one-shot HSE06 on r²SCAN+rVV10 orbitals and geometries predicts that a free-standing (101) slab of tetragonal (P42/nmc) HfO₂ with 6 cation layers (hkl for a 3.6 × 3.6 × 5.2 Å cell, adsorbate-free, 1 Hf → Ba substitution + 1 O vacancy per 45 Å² cell, Ba in cation layer 1 from the surface) (remark: not checked against measurements; the doped film is only metastable) has a solution energy (taking up rock-salt BaO and giving off monoclinic HfO2) of -2.137 eV per Ba.